DFT results

C15H17NO4 [P21, No. 4] was studied in r2SCAN+rVV10, where its ΔE_f equals -0.24 eV per atom.
Within r²SCAN, neptunium dodecaboride [Fm-3m, No. 225] is found to have a mass density of 5.81 g/cm^3.
TaAuAl2 intermetallic [P4/mmm, No. 123] was studied in r²SCAN, where its calculated band gap equals 0.00 eV.
Within r²SCAN, the magnesium manganese sulfide MgMn4S8 [F-43m, No. 216] is found to have a V/N of 19.4 Å³/atom.
Within r2SCAN+rVV10, the 121Sb Mössbauer spectrum of Ba2Pd2Sb [C2/c] is found to have a Sb isomer shift relative to InSb of 1.28 mm/s, a quadrupole coupling eQV_zz at the Sb site of -6.06 mm/s, an EFG V_zz (Sb) of 13.8 ×10²¹ V/m² and an EFG asymmetry parameter η at the Sb site of 0.43.
Pd5TlTe [P4/mmm] was studied in r²SCAN, where its partial DOS of Pd 4d states at E_F per eV and Pd atom equals 0.29, its partial DOS of Tl 6s states at E_F per eV and Tl atom equals 0.035, its partial DOS of Tl 6p states at E_F per eV and Tl atom equals 0.31, its partial DOS of Te 5s states at E_F per eV and Te atom equals 0.086 and its partial DOS of Te 5p states at E_F per eV and Te atom equals 0.47.
GeSiSrZn2 [I4mm, No. 107] was studied in r²SCAN, where its Zn quadrupolar coupling magnitude equals 7.13 MHz, its highest Zn NQR frequency equals 1.97 MHz, its EFG V_zz (Ge) equals 6.30 ×10²¹ V/m², its EFG asymmetry parameter η at the Ge site equals 0.00, its Ge quadrupolar coupling magnitude equals 29.9 MHz and its highest Ge NQR frequency equals 4.98 MHz.
Within r²SCAN, Ca2Mg2Zn intermetallic [R-3m, No. 166] is found to have a ΔE_f of -0.11 eV per atom.
La3Cu2Sn4 [C2/m] was studied in r²SCAN, where its N(E_F) including spin-orbit coupling equals 0.47 per eV per atom.
Y3ScAl4 intermetallic [P4/mmm, No. 123] was studied in r²SCAN, where its V/N equals 22.3 Å³/atom.
Within r²SCAN, Sc2Co3Ga intermetallic [R-3m, No. 166] is found to have an elastic stiffness C11 of 239 GPa, an elastic stiffness C12 of 97.5 GPa, an elastic stiffness C13 of 65.3 GPa, an elastic stiffness C33 of 195 GPa, an elastic stiffness C44 of 47.5 GPa and an elastic stiffness C14 of 10.1 GPa.
Within r2SCAN+rVV10, the bismuth nickel selenide BiNiSe [P3m1, No. 156] is found to have a Bi 6s orbital occupancy per atom of 1.9, a normalized first moment of the occupied Bi 6s projected density of states about E_F of -10.92 eV, a Bi 6p orbital occupancy per atom of 3.0, a normalized first moment of the occupied Bi 6p projected density of states about E_F of -3.09 eV, a Ni 3d orbital occupancy per atom of 8.8 and a normalized first moment of the occupied Ni 3d projected density of states about E_F of -2.00 eV.